Calculated properties

## an O dangling bond (backed by one Ge) near the interface of GeO2 on Ge(110), 1.6 Å into the amorphous GeO2 from interface 1
HSE06 results
remark: one site in one model; the defect moves or rebonds away from this site; a nearby site is lower; a lower state of another sort isn't counted; its rebonding leaves an atom further out short of a bond; this method missed its lab check
defect level (0/-1) above EV of germanium: 0.54 eV
EC − Et (0/-1, Ge): 0.13 eV
(0/-1) charge transition level above the VBM of amorphous GeO₂: 3.76 eV
trap level (0/-1) below EC of a-GeO₂: 1.43 eV

## a Ge dangling bond (backed by two Ge and one O) with Sb in place of the Ge near the interface of HfO2 on Ge(001), 0.3 Å into the Ge from interface 2, the lower (001) face of Ge against HfO2
r2SCAN results
remark: one site in one model; one charge is only metastable; the same calculation in HSE06 missed its lab check
defect level (0/-1) above EV of germanium: 0.54 eV